r2SCAN+rVV10 run on 2H-tungsten diselenide, W-site Li, 1 out of 18 (remark: doubtful: the moment doesn't fit the electron count, so bands are partly filled on this k-mesh) finished: net spin magnetisation per cell = 1.993 Bohr magnetons, maximum local spin moment = 0.167 Bohr magnetons
r2SCAN run on Mn2WSi [P4/mmm], neutral Si vacancy defect, 32-atom simulation cell (remark: doubtful: the moment doesn't fit the electron count, so bands are partly filled on this k-mesh) finished: net spin magnetisation per cell = 5.037 Bohr magnetons, maximum local spin moment = 0.928 Bohr magnetons
LDA run on Ba2TaN3 [C2/c], C substituting for N (site 1 of 4), 1 in 12 finished: net spin magnetisation per cell = 1.002 Bohr magnetons, maximum local spin moment = 0.214 Bohr magnetons
LDA run on molybdenum(VI) oxide-II [P2_1/m], Mo-site Ag, 1 out of 8 finished: net spin magnetisation per cell = 3 Bohr magnetons, maximum local spin moment = 1.732 Bohr magnetons
PBEsol+U run on β-magnesium molybdate [C2/m], Mg-site Cr (site 1 of 2), 1 out of 4 finished: net spin magnetisation per cell = 4 Bohr magnetons, maximum local spin moment = 3.678 Bohr magnetons
r2SCAN+rVV10 run on stannite CZGS, Zn-site Cr, 1 out of 5 finished: net spin magnetisation per cell = 4 Bohr magnetons, maximum local spin moment = 3.422 Bohr magnetons
LDA run on Al7P2As3Sb2 [R3m], C substituting for P (site 2 of 2), 1 in 8 (remark: doubtful) finished: net spin magnetisation per cell = 0.000 Bohr magnetons, maximum local spin moment = 0.000 Bohr magnetons
vdW-DF2 run on Pt3SeS5, Pt-site Cu (next to 6 S) in a sheet, 1 out of 9 finished: net spin magnetisation per cell = 1 Bohr magnetons, maximum local spin moment = 0.223 Bohr magnetons
PBEsol run on AlGa5N5As [P3], neutral Ga vacancy defect (site 3 of 3), 36-atom simulation cell (remark: doubtful: the moment doesn't fit the electron count, so bands are partly filled on this k-mesh) finished: net spin magnetisation per cell = 2.851 Bohr magnetons, maximum local spin moment = 0.315 Bohr magnetons
r2SCAN+rVV10 run on ZnNi2SrF8 [Cmmm], F-site O (next to 2 Ni and 1 Zn), 1 out of 32 finished: net spin magnetisation per cell = 17 Bohr magnetons, maximum local spin moment = 1.844 Bohr magnetons
r2SCAN+rVV10 run on PbLaCsF6 [P3], neutral H interstitial defect, 27-atom simulation cell finished: net spin magnetisation per cell = 1 Bohr magnetons, maximum local spin moment = 0.118 Bohr magnetons
PBEsol run on KZnP [P63/mmc], Se substituting for P, 1 in 8 (remark: doubtful) finished: net spin magnetisation per cell = 0.357 Bohr magnetons, maximum local spin moment = 0.018 Bohr magnetons
SCAN+rVV10 run on low cristobalite (silicon dioxide), Si-site Fe, 6.25% Fe doping finished: net spin magnetisation per cell = 4 Bohr magnetons, maximum local spin moment = 3.235 Bohr magnetons
LDA run on Al5InP6 [C222], neutral In-on-P antisite (next to 4 Al), 24-atom simulation cell finished: net spin magnetisation per cell = 0.000 Bohr magnetons, maximum local spin moment = 0.000 Bohr magnetons
PBEsol run on CoRu5 [P-3m1], Co-site Cu, 25% Cu doping (remark: doubtful) finished: net spin magnetisation per cell = 3.492 Bohr magnetons
EV93 run on BaCu3O4 [Cmmm], Rb substituting for Ba, 1 in 4 finished: net spin magnetisation per cell = 2.996 Bohr magnetons, maximum local spin moment = 0.398 Bohr magnetons
PBEsol run on wurtz-stannite HgCu2SiS4, Si-site Cr, 1 out of 4 finished: net spin magnetisation per cell = 2 Bohr magnetons, maximum local spin moment = 1.824 Bohr magnetons
HSE06 run on SrCoO2Br [Cmcm], neutral Li interstitial, 30-atom cell finished: net spin magnetisation per cell = 11 Bohr magnetons, maximum local spin moment = 1.749 Bohr magnetons
EV93 run on Ta4Ba5O15 [P-3m1], Ba-site Y (site 1 of 3), 1 out of 5 (remark: doubtful: the moment doesn't fit the electron count, so bands are partly filled on this k-mesh) finished: net spin magnetisation per cell = 0.875 Bohr magnetons, maximum local spin moment = 0.318 Bohr magnetons
HSE06 run on Sc3Co2Pd [P4/mmm], Zn substituting for Co, 1 in 8 (remark: doubtful) finished: net spin magnetisation per cell = 4.439 Bohr magnetons
HSE06 run on pyrite-type ruthenium disulphide [Pa-3], S-site Cl, 1 out of 16 (remark: doubtful) finished: net spin magnetisation per cell = 0.998 Bohr magnetons
PBEsol run on Al2GaBN4 [I-4], Ga-site Ge, 1 out of 5 (remark: doubtful) finished: net spin magnetisation per cell = 0.327 Bohr magnetons, maximum local spin moment = 0.004 Bohr magnetons
AK13 run on Ag2ZnSiTe4 [I-42m], Sb substituting for Si, 1 in 5 (remark: doubtful) finished: net spin magnetisation per cell = 1 Bohr magnetons
HSE06 run on Bi2PdSrO6 [R3], Bi-site Te (site 2 of 2), 1 out of 8 finished: net spin magnetisation per cell = 1 Bohr magnetons, maximum local spin moment = 0.599 Bohr magnetons